Calculated properties

When pyridine adsorbed on AlN(10-10), with one OH on each top Al and one H on each top N (1.08 intact molecules per nm²) is calculated with r2SCAN+rVV10 (remark: the surface is metastable, as it has a lower form), the shortest O-H···N hydrogen bond length, from surface H to acceptor N is 1.83 Å.